At the r2SCAN ΔSCF on r2SCAN+rVV10 geometries level, a Mo atom (in Cl2MoO2; bonded to 2 O and 2 Cl, and to 2 F of the surface) of reacted MoO2Cl2 (turned into Cl2FMoO2 (with F from the slab, on F and Ga)) on GaN(10-10), with one F on each top Ga and one H on each top N (areal coverage of 1.01 per square nanometer) (remark: its lab check passed, but had no case like this; its calibration, in a metal, may not carry over; other products may be lower; less sure, as electrons probably drifted into a level that the hole pulls down; functionals disagree widely; less sure for a transition metal in a compound) shows a Mo 3d5/2 BE (vs. E_vac of the adsorbate-free surface, one-point calibration to experiment) of 239.01 eV.

According to r2SCAN ΔSCF on r2SCAN+rVV10 geometries, a surface Mo atom (bonded to 10 Mo, and to 4 C of the adsorbate; 0.2 Å above the adsorbate-free surface's top heavy atom) beside intact adsorbed CpH on bare Mo(110) (coverage 0.89 per nm²) (remark: its lab check passed, but had no case like this) has a Mo 3d5/2 core-level binding energy relative to E_F (calibrated against one experimental peak) of 228.02 eV, a Mo 3d5/2 CLS relative to the substrate component of 0.12 eV, an initial-state component of the Mo 3d5/2 binding energy shift with respect to the substrate line of 0.12 eV and a ΔBE_final(Mo 3d5/2) vs. substrate peak of 0.00 eV.

At the r2SCAN ΔSCF on r2SCAN+rVV10 geometries level, a Mo atom (bonded to 5 Cl, and to 4 Ta of the surface) of intact adsorbed MoCl5 on bare Ta(110) (coverage 0.81 per nm²) (remark: its lab check passed, but had no case like this; its calibration, in a metal, may not carry over; at best metastable, as a reacted form is lower; less sure for a transition metal in a compound) shows a Mo 3d5/2 core-level binding energy relative to E_F (calibrated against one experimental peak) of 227.67 eV.

According to PBEsol ΔSCF on r2SCAN geometries, a Mo atom (bonded to 1 O at 2.08 Å, 1 H at 2.13 Å and 6 Mo at 2.58 to 3.20 Å; bonded to the added H; in the electrode's outer plane) at H on O's site (1.0 Å outside the electrode's outer plane) in a stack of Mo(110)/a-Al2O3/Mo(110) (+6.2 O/nm²) (remark: atoms' shifts narrowly missed their lab check; one small model of the interface; the stack has a lower, rebuilt form) has a Fermi-level-referenced Mo 3d5/2 binding energy (calibrated with one measured line) of 228.15 eV, a Mo 3d core-electron binding energy (CEBE) minus its mean inside the electrode without the defect of 0.02 eV, an initial-state contribution to the Mo 3d core-level shift relative to the mean line position inside the electrode without the defect of 0.09 eV and a screening contribution to the Mo 3d binding-energy shift, referenced to the average inside the electrode of the defect-free stack of -0.07 eV.

At the PBEsol ΔSCF on r2SCAN+rVV10 geometries level, a Mo atom (in Cl3MoO; bonded to O and 3 Cl, and to Pt of the surface) of the adsorbed product of the step MoOCl4 → MoOCl3* + Cl* on adsorbate-free Pt(111) (areal coverage of 0.94 per square nanometer) (remark: its lab check passed, but had no case like this; the program warned about the relaxation's electronic state; its calibration, in a metal, may not carry over; the product may have lower forms; about the mean of a spin-split line; less sure for a transition metal in a compound) shows a Mo 3d5/2 core-level binding energy relative to E_F (calibrated against one experimental peak) of 229.18 eV.

At the PBEsol ΔSCF on r2SCAN geometries level, a Mo atom (bonded to 1 O at 2.23 Å and 10 Mo at 2.65 to 3.26 Å; 3.1 Å from the defect's centre; in the electrode's outer plane) at H on O's site (1.8 Å into the monoclinic HfO2(010) from the electrode's outer plane) in a stack of monoclinic-phase HfO2(010) between two Mo(110) electrodes (remark: atoms' shifts narrowly missed their lab check; one small model of the interface; atoms move off their sites) shows a Fermi-level-referenced Mo 3d5/2 binding energy (calibrated with one measured line) of 228.11 eV, a Mo 3d core-electron binding energy (CEBE) minus its mean inside the electrode without the defect of -0.08 eV, an initial-state contribution to the Mo 3d core-level shift relative to the mean line position inside the electrode without the defect of 0.06 eV and a screening contribution to the Mo 3d binding-energy shift, referenced to the average inside the electrode of the defect-free stack of -0.14 eV.

At the r2SCAN ΔSCF on r2SCAN+rVV10 geometries level, a Mo atom (in Cl4HMo; bonded to H and 4 Cl) of reacted MoOCl4 (split into Cl4Mo (on H) and O (on Si)) on silicon (100) surface in the 2×1 reconstruction with one hydrogen atom bonded to each dimer atom (areal coverage of 0.85 per square nanometer) (remark: its lab check passed, but had no case like this; its calibration, in a metal, may not carry over; other products may be lower; less sure, as electrons probably drifted into a level that the hole pulls down; about the mean of a spin-split line; less sure for a transition metal in a compound) shows a Mo 3d5/2 BE (vs. E_vac of the adsorbate-free surface, one-point calibration to experiment) of 235.39 eV.